Computed values

Formula	Space group	System	Theory	Computed smallest valence-to-conduction band gap at the same k-point [eV]
ZrS₂	P6₃mc	under uniaxial strain of +1.2% in the [0001] direction	DD-r2SCANH	2.645
AgI₃	R-3m	-	DFT-HSE06	1.114